DFT results

At the PBEsol level, the point defect Mg_{Ag} in Ag2SnSSe2 in Cm, monoclinic (site fraction 1/12) shows a theoretical HOMO-LUMO gap of 0.000 eV.
According to r²SCAN+D3(BJ)-ATM, the point defect N_{Se} (site 4 of 5) in ordered W0.25Mo0.75S0.75Se1.25 in Pm, monoclinic (site fraction 1/10) has a theoretical HOMO-LUMO gap of 0.000 eV.
According to LDA, the point defect W_{Mg} in wurtzite magnesium telluride (site fraction 1/36) has a theoretical HOMO-LUMO gap of 0.000 eV.
According to SG4, a neutral Ga vacancy (site 3 of 4) in Ga7As2Sb5 in I-4m2 (28-atom cell) has a theoretical HOMO-LUMO gap of 0.000 eV.
According to r²SCAN+rVV10, Ga7P2As4Sb in R3m, rhombohedral has a theoretical HOMO-LUMO gap of 0.200 eV.
At the r²SCAN+D4 level, Hg14BiSe9Te6 in Cm, monoclinic shows a theoretical HOMO-LUMO gap of 0.000 eV.
At the HSE06 level, a neutral La-on-Cu antisite in LaCu4In in F-43m (24-atom cell) shows a theoretical HOMO-LUMO gap of 0.000 eV.
At the r²SCAN level, the point defect V_{P}^{0} (site 4 of 4) in ordered Ga1.25Al0.75NP in Pm, monoclinic (32-atom simulation cell) shows a theoretical HOMO-LUMO gap of 0.000 eV.
At the WC level, the point defect Cl_{S} (next to 3 Cu and 1 Si) in Cu2SiS3 in Cm, monoclinic (site fraction 1/18) shows a theoretical HOMO-LUMO gap of 0.144 eV.
According to MS-PBEl, Zr substituting for Hg in Cu2HgSnTe4 in I-42m (1 in 4) has a theoretical HOMO-LUMO gap of 0.000 eV.
According to LDA, a 2D sheet of zirconium monotelluride (ZrTe) has a theoretical HOMO-LUMO gap of 0.000 eV.
At the AM05 level, the point defect Rh_{Ta} in Ta3Al2C in P4132, cubic (site fraction 1/12) shows a theoretical HOMO-LUMO gap of 0.000 eV.